Simulation summary

* wurtzite AlN in P6$_3$mc, #186, P dopant on an Al site, in the q = +2 charge state: DFT-r2SCAN nearest-neighbor P–N distance (4 N atoms) 1.69 Å, P–N stretching force constant for the 4 nearest N neighbors 13.7 eV/Å²
* BN in F-43m, P on B's site, neutral: DFT-HSE06 (remark: from a small supercell, whose images affect the defect strongly) nearest-neighbor P–N distance 1.65 Å, k$_{stretch}$(P–N) for the nearest N 24.8 eV/Å², 2nd to 3rd shortest P–N interatomic distance 1.66 Å, k$_{stretch}$(P–N) for the 2nd–3rd closest N atoms to P 22.5 eV/Å², interatomic distance r(P–N) to the 4th closest N atom 1.82 Å, P–N stretching force constant for the 4th nearest N atom 4.2 eV/Å²